{"compound": "CoIrGe2 (110)", "space_group": "Fm-3m, no. 225", "system": "6.3 Å film", "method": "optB86b-vdW+SOC", "remark": "doubtful: it includes the strain energy of another functional's geometry", "γ_surf [J m⁻²]": 0.9}
{"compound": "YPt2Al", "space_group": "P63/mmc", "system": "(11-20) surface, 10.8 Å film", "method": "GAM", "remark": "doubtful: it includes the strain energy of another functional's geometry", "γ_surf [J m⁻²]": 1.3}
{"compound": "Al4AsSb3 (11-20)", "space_group": "P3m1, no. 156", "system": "8.5 Å film", "method": "MACE-MPA-0 (machine-learned potential)", "γ_surf [J m⁻²]": 0.4}
{"compound": "NiRu4 (001)", "space_group": "Immm, no. 71", "system": "13.1 Å film", "method": "LDA", "remark": "doubtful: it includes the strain energy of another functional's geometry", "γ_surf [J m⁻²]": 3.2}